According to r2SCAN meta-GGA, the Ba-Ag-Zn compound Ba8Ag2Zn in #12 has a ΔHf of -0.09 eV/atom.

According to r²SCAN+rVV10, Ba3U2PuS9 (barium uranium plutonium sulfide) in #12 has a ΔHf of -2.06 eV/atom.

According to r²SCAN+rVV10, Na3NpPu2Te6 (sodium neptunium plutonium telluride) in #12 has a ΔHf of -1.36 eV/atom.

According to r2SCAN meta-GGA, the Hf-Ta-Ir compound Hf2Ta3Ir in #194 has a ΔHf of -0.42 eV/atom.